DFT results

When C20H20S2 in #2 is calculated with rMGGAC (remark: doubtful), the hole effective mass (harmonic mean over directions) is 5.942 m0.
When carbon bisulfide (CS2) in #64 (at 2 GPa) is calculated with HSE06+D3, the volume per atom is 22.9 Å³ per atom.
When Ni4CoSr in #187 (on the lattice of SrPtNi4) is calculated with OFR2, the calculated energy band gap is 0.00 eV.
When Sr2MoO5 in I4mm is calculated with AM05, the calculated smallest valence-to-conduction band gap at the same k-point is 3.383 eV.
We ran MACE-MPA-0 (machine-learned potential) on V2Ti2C3 in #160 and found that its volume per atom is 10.7 Å³ per atom.
We ran PBEsol on CoIrScGe in #216 (at 5 GPa) and found that its density of states within about 0.2 eV of the Fermi energy is 0.342 states/eV per atom, its average Fermi velocity is 4.170 10⁵ m/s, its spin polarization near the Fermi level is 79.33 % and its largest on-site spin moment is 0.938 μ_B.
When Cu3Al5 in Pmmm is calculated with PBEsol, the density of states within about 0.2 eV of the Fermi energy is 0.339 states/eV per atom.
When InMn2N in #194 is calculated with PBEsol+SOC (remark: not the ground state), the calculated energy band gap is 0.00 eV.
We ran PET-OMat-S (machine-learned potential) on Pt9MnSc2 in #139 (I4/mmm order with 67% unlike pairs) (remark: not the ground state) and found that its E_form is -0.80 eV/atom.
We ran PBEsol+SOC on anatase hafnium dioxide and found that its calculated smallest valence-to-conduction band gap at the same k-point is 4.554 eV. When HfO2 (phase not stated) is measured, the smallest direct gap is 5.9 eV.
We ran r2SCAN on W5Co in Cmmm (-0.75% uniaxial strain along [100]) and found that its density of states within about 0.2 eV of the Fermi energy is 0.518 states/eV per atom, its spin polarization near the Fermi level is 6.93 % and its largest on-site spin moment is 1.772 μ_B.
We ran HSE06 on In in I4/mmm (+3% uniaxial strain along [001], other dimensions held) and found that its calculated energy band gap is 0.00 eV. Experimentally, unstrained In (I4/mmm) has a band gap of 0 eV (a metal, no gap).
When ordered Zr0.25Ti0.75O2 in #6 (+2.4% uniaxial strain along [010], other dimensions held) is calculated with WC (remark: doubtful), the electron effective mass is 3.68 m0.
When ordered Sr2Zn0.5Cd0.5Ge2OS6 in #81 is calculated with HSE12s, the calculated energy band gap is 3.82 eV.
When CsLaTa2O6 in Fm-3m is calculated with PBEsol, the polycrystalline Poisson's ratio ν (Hill average) is 0.308, the polycrystalline longitudinal sound velocity is 5.988 km s⁻¹, the polycrystalline shear wave velocity is 3.155 km s⁻¹ and the θD from the mean sound velocity is 442.2 K.
We ran PET-OMAD-S (machine-learned potential) on Pd2RuMg3Ge3 in #189 and found that its E_form is -0.51 eV/atom.
When AlNiMoTa in #216 is calculated with TPSS, the volume per atom is 14.7 Å³ per atom.
When SeO2 in P212121 (at 2 GPa) is calculated with HSE06+D3, the a is 4.231 angstrom, the lattice parameter b is 4.951 angstrom, the length of lattice vector c is 7.928 angstrom, the ρ_calc is 4.438 g cm⁻³, the mean nearest-neighbour distance is 1.672 angstrom and the min. O–1NN distance is 1.620 angstrom. Experimentally, SeO2 (selenolite, P42/mbc) at ambient pressure has a density of 4.162 g/cm³.
We ran HSE06 on ZrSeTe in #156 (-2.4% biaxial strain in the (0001) plane) and found that its density of states within about 0.2 eV of the Fermi energy is 0.166 states/eV per atom.
When Al3PdSr in #107 is calculated with r2SCAN, the bulk modulus B is 74 GPa.
We ran MS2 on ordered Mg0.5Zn0.5Se in #39 and found that its hole effective mass (harmonic mean over directions) is 0.421 m0.
When Hf3TiP4 in P3m1 is calculated with PET-OMAD-S (machine-learned potential), the stiffness matrix element C44 is 139.0 GPa, the polycrystalline Poisson's ratio ν (Hill average) is 0.267, the polycrystalline longitudinal sound velocity is 5.407 km s⁻¹, the polycrystalline shear wave velocity is 3.050 km s⁻¹ and the θD from the mean sound velocity is 393.5 K.
When MgAlInSnO6 in R3 is calculated with HSE06+BSE, the n_BSE(589 nm) is 1.974.
When Ni2CoAl4 in R-3m is calculated with MACE-MPA-0 (machine-learned potential) (remark: doubtful: it relaxed to a cell whose proportions differ from the given one's by over 8%; without LO-TO splitting), the highest optical phonon frequency at Γ is 297 cm^-1.